First-principles data

With r²SCAN+rVV10 with HSE06 band edges, we obtain for a chlorine atom occupying a sulfur lattice site in Pd3P2S8 in P-3m1 (Wyckoff position 2d (1/3, 2/3, 0.6), most favorable growth conditions for the defect) (remark: further charges may be stable) a formation energy with Fermi level in mid gap of 0.75 eV. With r²SCAN with HSE06 band edges, we obtain for a nitrogen atom occupying an oxygen lattice site in MgZn3O4 in Pmn21 (under growth conditions most conducive to the defect, on the 2a site at (0, 0.17, 0.62)) (remark: further charges may be stable) a formation energy with Fermi level in mid gap of 2.64 eV. Calculations on a tin substitutional in diamond-cubic Ge (growth conditions most conducive to defect formation) with r²SCAN with HSE06 band edges yield a formation energy with Fermi level in mid gap of 0.33 eV. Calculations on a tin atom occupying an indium lattice site in CdIn4As4S in R3m (under growth conditions most conducive to the defect, on the 3a site at (0, 0, 0.6)) with r²SCAN+rVV10 with HSE06 band edges (remark: Its formation energy is below zero at every Fermi level, so either the crystal takes up this defect in bulk, or a competing phase that would limit it isn't listed) yield a formation energy with Fermi level in mid gap of -0.43 eV.